a free-standing (112) film of 8 cation layers cut from tetragonal (P42/nmc) HfO2 (indexed on a 3.6 × 3.6 × 5.2 Å cell, with 2 H2O taken up on each face per 36 Å² cell) was studied in r2SCAN+rVV10 (remark: not checked against measurements; it may have no barrier to the lower form; only metastable), where its average bond distance in metal layer 1 counting inward from the surface (mean of top and bottom) equals 2.144 angstrom, its average bond distance in metal layer 2 counting inward from the surface (mean of top and bottom) equals 2.104 angstrom, its average bond distance in metal layer 3 counting inward from the surface (mean of top and bottom) equals 2.160 angstrom and its average bond distance in metal layer 4 counting inward from the surface (mean of top and bottom) equals 2.133 angstrom.